We ran r2SCAN on Cs2PtSb2 (space group Cmcm) and found that its energy of formation is -0.6 eV/atom.
When CuIr$_3$La$_4$ (space group Pmm2) is calculated with optB88-vdW (remark: doubtful: it includes the strain energy of another functional's geometry), the energy of formation is -0.7 eV/atom.
When Co$_3$Ni$_2$ (space group P4/mmm) is calculated with PET-OMat-S (machine-learned potential), the energy of formation is 0.0 eV/atom.
We ran r2SCAN on V6GaPt (space group Pm-3) and found that its energy of formation is -0.4 eV/atom.